First-principles data

* amorphous Ga-Zn oxide (Ga:Zn = 1:5), O atom (neighbours Zn at 1.95 Å (which has 4 O), Zn at 1.97 Å (4 O), Zn at 1.98 Å (4 O), Zn at 1.99 Å (4 O)), defect-free, quenched sample 4: HSE06 ΔSCF on r2SCAN geometries (remark: not checked against measurements; a learned potential made the glass) ΔBE(O 1s) relative to the O mean in the defect-free film -0.08 eV
* BN [F-43m], C on B's site next to Mg on B's site, charge 0, atom: C with 4 N at 1.43 to 1.53 Å, part of the defect: HSE06 ΔSCF on r2SCAN geometries (remark: such values missed their lab check) ΔE_B(C 1s) relative to C_N (q = -1) 9.14 eV
* adsorbate-free Mo(110), Cl atom (bonded to Si, and to Mo of the surface; one of 2 alike) of intact adsorbed SiMeCl3, adsorption density 0.89 nm⁻²: PBEsol ΔSCF on r2SCAN+rVV10 geometries (remark: not checked against measurements; at best metastable, as a reacted form is lower) core-level Cl 2p3/2 binding-energy shift (relative to Cl bonded to Si in gaseous SiMeCl3, after adding the adsorbate-free surface's work function) -1.01 eV
* silicon carbodiimide nitride [Aea2, orthorhombic], Ir at the C position: DD-RSH-CAM no-phonon line energy for hole trapping by the defect in charge state -2 4.96 eV, structural relaxation energy after a defect of charge -2 captures a hole 1.15 eV, mean phonon energy E_ph for capture of a hole by the -2 charge state 92 meV, classical hole capture barrier (q = -2) 3.16 eV, vertical emission energy for radiative hole capture by the -2 state 3.81 eV, photoluminescence linewidth at 300 K for recombination of a valence-band hole with the defect in charge state -2 0.79 eV